An Ag-for-Ti substitution (Ag_Ti) in tetragonal STO [No. 140] (in the q = +1 charge state) was studied in r2SCAN (remark: such values missed their lab check, which had only other elements; metastable, as the same atoms form a lower defect), where its Sr 3d binding-energy shift from the defect-free crystal in the initial-state approximation (average of 8 atoms 3.4 Å from the defect center) equals -0.04 eV and its initial-state Ti 2p core-level binding energy shift relative to the pristine crystal for an atom 4.0 Å from the defect center equals 0.06 eV.